Calculated properties

| compound | space group | case | method | remark | result |
|---|---|---|---|---|---|
| CsF6HPt | C2 | substitutional Fe on the Pt site (Fe_Pt), site fraction 1/4 | BLYP | - | net magnetic moment of the simulation cell (spin only) 4 μ_B; largest on-site spin moment 3.132 μ_B |
| Al6CoGa2 | P31m | - | DFT-HSE06 | - | electronic DOS in a window of about ±0.4 eV centered on the Fermi energy 0.220 states/eV per atom |
| ClRe3S11Ta3 | P1 | two solute atoms near each other | r2SCAN+D3(BJ) | doubtful: the average over energy may be far from the value at the Fermi level itself, and can even change the other way | electronic DOS in a window of about ±0.4 eV centered on the Fermi energy 0.242 states/eV per atom |
| BaCuPdSb2 | P4/nmm | neutral Cu-on-Sb antisite (Cu_Sb) (5-fold site), 30-atom cell, chemical potentials of the pure elements | SevenNet-l3i5 (machine-learned potential) | - | formation energy E_f 1.52 eV |
| VMnRuCo | F-43m | (110) surface, 4.1 Å film | PBEsol+SOC | doubtful | electron work function 4.57 eV |
| NSnY2 | R-3m | neutral Sn vacancy defect (Vac_Sn), 28-atom cell, chemical potentials of the pure elements | vdW-DF-cx | doubtful: it includes the strain energy of another functional's geometry | formation energy E_f 2.53 eV |
| CrRh4 (110) surface | I4/m | 12.6 Å thick film | BLYP | - | electronic DOS in a window of about ±0.2 eV centered on the Fermi energy 1.279 states/eV per atom; spin polarization near E_F 17.88 %; largest on-site spin moment 2.120 μ_B |
| Fe5Pt4 | I4/mmm | - | PET-OMat-S (machine-learned potential) | - | elastic modulus C44 200.0 GPa; Hill-averaged Poisson ratio 0.324; longitudinal acoustic velocity (polycrystalline average) 6.011 km s⁻¹; transverse acoustic velocity v_T in polycrystalline form 3.066 km s⁻¹; Debye temperature from elastic constants 439.7 K |
| Y3Ir2In4 | P-6 | - | DFT-PBEsol | - | electronic DOS in a window of about ±0.4 eV centered on the Fermi energy 0.566 states/eV per atom; Hill-averaged shear modulus G_H 39.66 GPa; Young's modulus (Voigt–Reuss–Hill average) 104.6 GPa; elastic modulus C11 148.7 GPa; elastic modulus C12 58.37 GPa; elastic modulus C13 85.90 GPa |
| LaMg2Zn2 (100) surface | I4/mmm | 6.5 Å thick film | DFT-r2SCAN | - | average nearest-neighbor distance 2.741 angstrom; distance between the top and bottom atomic planes of the slab 4.290 angstrom; smallest interatomic separation 2.486 angstrom |
| AlCr3FeMgO8 | R3m | neutral interstitial H (H_i), 28-atom cell, chemical potentials of the pure elements | DFT-PBEsol | not the ground state | formation energy E_f 1.24 eV |
| Cu2Pt (11-20) surface | P-3m1 | 8.0 Å thick film | r2SCAN+SOC | - | electron work function 4.70 eV |
| CHf3N4Zr2 | C2/m | substitutional W on the Zr site (W_Zr), site fraction 1/6 | DFT-r2SCAN | - | electronic DOS in a window of about ±0.4 eV centered on the Fermi energy 0.301 states/eV per atom |
| Al6Cu3Mn (11-20) surface | P3m1 | 4.1 Å thick film | HSE12s | - | spin polarization near E_F -13.47 %; largest on-site spin moment 4.431 μ_B |
| Ag7In3 | P-1 | - | DFT-r2SCAN | - | a 4.264 angstrom; lattice constant b 5.921 angstrom; cell parameter along the c axis 7.852 angstrom |
| BaGeMg | P2_13 | - | vdW-DF-C09 | - | harmonic mean of the directional hole effective masses 0.495 m0 |
| CuPdZn2 | P4/mmm | - | BEEF-vdW | - | electronic DOS in a window of about ±0.4 eV centered on the Fermi energy 0.334 states/eV per atom |
| MgPb4Se5 (100) surface | C2/m | 12.2 Å thick film | DFT (LDA) | - | VBM depth below vacuum 4.63 eV |
| In2SSb2Te5 | Cm | - | r2SCAN+D3(BJ)-ATM | - | average volume per atom 31.1 Å^3/atom |
| H3LiO6Se2 | Pc | neutral O vacancy defect (Vac_O) (site 4 of 6), 48-atom cell, chemical potentials of the pure elements | DFT (LDA) | doubtful: it includes the strain energy of another functional's geometry | formation energy E_f 3.38 eV |
| AgGaSTe | I2_12_12_1 | - | PET-OMat-S (machine-learned potential) | - | average volume per atom 26.6 Å^3/atom |
| In2P2Ra | P6_3/mmc | neutral P interstitial (P_i), calculated in a cell of 30 atoms | DFT-r2SCAN | - | net magnetic moment of the simulation cell (spin only) 1 μ_B; largest on-site spin moment 0.232 μ_B |
| Al3Ni2Ru2Ti | Amm2 | substitutional Co on the Ru site (Co_Ru), x_Co = 12.5% | DFT-r2SCAN | - | electronic DOS in a window of about ±0.4 eV centered on the Fermi energy 0.453 states/eV per atom |
| H4N2Sr (110) surface | I4_1/amd | 9.6 Å thick film | SevenNet-0 (machine-learned potential) | - | E_surf 0.24 J/m2 |